Simulation summary

K$_2$NiRh$_2$Se$_6$ [C2/m] was studied in r²SCAN, where its energy offset between the first and second valence bands equals 0.00 eV.
Ag$_2$Ga$_2$S$_3$Se [C2] was studied in HSE06, where its computed minimum vertical gap between the valence and conduction bands equals 2.03 eV and its computed E$_g$^SOC equals 2.02 eV.
Ta5Si [Cmmm] was studied in r²SCAN, where its electric field gradient V$_{zz}$ at Si equals 0.86 ×10²¹ V/m² and its quadrupole asymmetry parameter for silicon equals 0.19.
Within r²SCAN+rVV10 shifted to the HSE06 gap, C$_6$H$_{13}$N$_3$O$_{11}$P$_2$Zn$_2$ [P-1] is found to have a photon energy at which the direct absorption coefficient reaches 1 μm⁻¹ of 6.09 eV, a computed excess of the optical onset over the energy gap of 0.01 eV, a photon energy at which the direct absorption coefficient reaches 10 μm⁻¹ of 6.09 eV, a direct contribution to the absorption coefficient at 589 nm of 0.00 per μm and an ideal solar cell efficiency η (thickness L = 0.5 μm, direct absorption) of 0.0 %.
Within r²SCAN+rVV10, CeInS$_5$Sr$_2$ [Cmc2$_1$] is found to have an E above hull of 23 meV atom⁻¹, a cohesive energy (E$_{coh}$) of 4.90 eV/atom and a density of 4.37 g/cm^3.
Tl2Rh2PuO6 [C2/m] was studied in r²SCAN, where its E above hull equals 58 meV atom⁻¹, its cohesive energy (E$_{coh}$) equals 4.72 eV/atom, its density equals 9.18 g/cm^3 and its ΔE$_f$ with SOC equals -1.492 eV/atom.
LaNa$_2$Te$_4$Y [P2/m] was studied in r²SCAN+rVV10, where its energy offset between the first and second valence bands equals 0.00 eV.
Within r²SCAN, barium carbodiimide [Pnma] is found to have a mean Bader effective charge Q$_B$ of Ba of 1.61 e, a mean Bader effective charge Q$_B$ of C of 1.64 e and a mean Bader effective charge Q$_B$ of N of -1.62 e.
MnSn5Se6 [C2/m] was studied in r²SCAN+rVV10, where its Mn-site μ$_{spin}$ magnitude (incl. SOC) equals 4.41 μB.
Within r²SCAN + SOC, InLaOSe$_2$ [P4/nmm] is found to have a r2SCAN band gap with spin-orbit coupling of 1.05 eV.
EuKPd$_4$ [F-43m] was studied in r²SCAN, where its enthalpy of formation equals -0.43 eV/atom.
Sc8IrAu2 [C2/m] was studied in r²SCAN, where its magnetic moment equals 0.09 μB/atom.